First-principles data

[LDA] hexagonal La2O3 [P-3m1], (0001) surface, 18.1 Å film: CBM depth below vacuum = 1.93 eV; vs measured: La2O3 (P-3m1): electron affinity = 1.9 eV
[LDA] ScGaN2 [Pmmn], (010) surface, 9.0 Å film: CBM depth below vacuum = 3.12 eV
[PBE+D2] niobium(V) oxide [P2₁/m, No. 11], freestanding sheet, 2 layers thick: CBM depth below vacuum = 6.38 eV; vs measured: Nb2O5 (phase not stated): electron affinity = 4.33 eV
[PBE] Ag2Tl2AsCl [Pmn21], (100) surface, 9.2 Å film: CBM depth below vacuum = 3.71 eV